According to r²SCAN, interstitial H near the interface of Al2O3 on GaN(0001) (5.1 Å into the GaN from interface 2, the N face, (000-1), of GaN against Al2O3, bonded to 1 N at charge +1, bonded to 3 Ga at charge -1) (remark: one site in one model; the same calculation in HSE06 missed its lab check) has a +1/-1 CTL relative to the GaN VBM of 2.25 eV.
At the LC-ωPBE-D3(BJ)/SMD//B3LYP-D4 level, H2SO4-mediated water attack that cleaves the Si–O bond of Si(CH3)(OH)2-OSiH3 (a molecular model of a low-κ organosilicate) in aqueous solution (explicit solvation by 3 extra waters, 1 molar etchant in preassociated form, associative channel) (remark: this method missed its lab check) shows a Gibbs free energy change from the separated reactants to the product complex at 25 °C of 29.4 kJ mol⁻¹.
According to RPA@PBEsol//r2SCAN+rVV10, ZrCl4 adsorbed on bare TiN(100) (coverage 0.86 per nm², intact) (remark: not checked against measurements) has a binding energy to the surface (negative if bound) of -3.52 eV.
At the r2SCAN-D4//ωB97X-D3(BJ) level, the gas-phase bond fission of C2H5Cl yielding CH3CHCl + H (parent molecule: chloroethane) (remark: not checked against measurements) shows a D_0 of 3.86 eV.
At the DD-PBE0 level, the self-trapped-hole peroxide state (q = +2) in amorphous InGaZnO4 quenched at 270 K/ps (within a few Å of an O site at the valence band maximum, originally coordinated to three Zn (1.94, 1.99, 2.00 Å) and one In (2.22 Å)) (remark: a learned potential made the glass; not checked against measurements, and a related check on crystals missed; one site in one model) shows an Ec − ε(0/2+) of 2.17 eV and an ε(0/2+) − Ev of 1.41 eV.
At the r2SCAN-D4/SMD//B3LYP-D4 level, the acetic acid attack in water that cleaves the Si–O bond of a Si(OSiH3)3-OH cluster used to model SiO2 (extra explicit waters: 3, etchant: 1 M, mechanism: associative) (remark: this method missed its lab check) shows a Gibbs free energy of the reactant complex relative to the separated reactants at 25 °C of 11.6 kJ mol⁻¹, a first transition-state free energy with respect to infinitely separated reactants (silicon–oxygen bond formation and hydrogen transfer, 25 °C) of 53.3 kJ mol⁻¹, a Gibbs energy of the addition intermediate at 25 °C measured from the isolated reactants of 54.5 kJ mol⁻¹, a G(TS2) − G(separated reactants) for the Si–O bond-breaking step at 25 °C of 66.5 kJ mol⁻¹ and a Gibbs free energy change from the separated reactants to the product complex at 25 °C of 44.7 kJ mol⁻¹.
According to HSE06 on r2SCAN+rVV10 geometries, polar orthorhombic HfO2 (space group 29) with cation-site Ca at 3.12% and compensating O vacancies on 1.56% of the O sublattice (epitaxially strained to the (111) plane of the polar phase at -1% biaxial strain, in its own lowest-energy orientation, single Hf31CaO63 SQS) (remark: not checked against measurements) has a total energy relative to the ferroelectric orthorhombic (Pca2_1) film of 0.0 meV per formula unit.
At the r2SCAN+rVV10 level, an O atom (bonded to C and Hf, and to Hf of the surface; accepting an H bond from O; one of 3 alike) of intact adsorbed Hf(OMe)4 on a-HfO2 functionalized with OH at 6.7 groups/nm² (at a coverage of 0.84/nm²) (remark: one small patch, and a learned potential made the glass) shows a bonded O–C distance of 1.42 angstrom, a bonded O–Hf distance of 2.22 angstrom, a length of the O-Hf bond to the substrate of 2.19 angstrom, a H···A hydrogen-bond length (accepted from O) of 2.00 angstrom and a z − z(top heavy atom of the adsorbate-free surface) of -1.1 angstrom.